First-principles data

Within r2SCAN meta-GGA, Ba3MgRu2O9 in P63/mmc is found to have a largest atomic moment of 1.40 μB and a magnetisation of 0.00 T.
Within r2SCAN meta-GGA, the (230) surface of Cd3ZnO4 in Pmn21 is found to have a surface energy of 0.98 J/m2.
Li2MgZrO4 in I-4m2, No. 119 was studied in HSE06 hybrid DFT, where its energy of formation equals -2.81 eV/atom.
TiMoAs2 in Pmc21 was studied in phonons alone in r²SCAN, at 300 K, where its mean free path of electrons at 300 K in r2SCAN, with any correction for spin-orbit coupling equals 4.7 nm and its phonon-limited resistivity at 300 K equals 82.82 μΩ cm.